Computed values

## ZrB2 (P6/mmm), Rh_{i} diffusion
optB86b-vdW on r²SCAN geometries results
remark: not checked against measurements; may not be converged with the cell's size
dissolution energy of Rh at the rate-limiting saddle point (reference: bulk rhodium): 10.29 eV

## HfB2 (P6/mmm), Mn_{i} diffusion
optB86b-vdW on r²SCAN geometries results
remark: not checked against measurements; may not be converged with the cell's size
dissolution energy of Mn at the rate-limiting saddle point (reference: bulk manganese): 9.87 eV

## WSi2 (I4/mmm), Cd migration by the interstitial mechanism
optB86b-vdW on r²SCAN geometries results
remark: not checked against measurements; may not be converged with the cell's size; a lower, disordered structure isn't counted
dissolution energy of Cd at the rate-limiting saddle point (reference: bulk cadmium): 8.88 eV

## TaN (P-62m), Rh migration by the interstitial mechanism
PBEsol on r²SCAN geometries results
remark: not checked against measurements; may not be converged with the cell's size
dissolution energy of Rh at the rate-limiting saddle point (reference: bulk rhodium): 9.54 eV

## W (Pm-3n), Si_{i} diffusion
RPBE on r²SCAN geometries results
remark: not checked against measurements
dissolution energy of Si at the rate-limiting saddle point (reference: bulk silicon): 5.20 eV

## TiB2 (P6/mmm), Sn_{i} diffusion
RPBE on r²SCAN geometries results
remark: not checked against measurements; may not be converged with the cell's size; a lower path may be missing
dissolution energy of Sn at the rate-limiting saddle point (reference: bulk tin): 16.87 eV

## Mo2N (I41/amd), interstitial vanadium diffusion
RPBE on r²SCAN geometries results
remark: not checked against measurements; the host's order may not be its lowest; the perfect host can distort, which makes this less sure
dissolution energy of V at the rate-limiting saddle point (reference: bulk vanadium): 4.49 eV